DFT results

## amorphous InGaZnO4 of low density (5.53 g/cm³), O atom (bonded to 2 In, 1 Ga and 1 Zn; 2.60 Å from the defect) at interstitial H (charge -1; as a hydroxyl; nearest metals Zn at 2.4 Å, Ga at 2.4 Å, Ga at 2.5 Å, Ga at 2.6 Å and In at 2.7 Å)
HSE06 on r2SCAN geometries results
remark: such values missed their lab check; a learned potential made the glass; metals trap two of the electrons, and in HSE06 such forms are almost never as stable as charge +1; includes a lasting rearrangement of the glass
quadrupole coupling C_Q of ¹⁷O: 4.18 MHz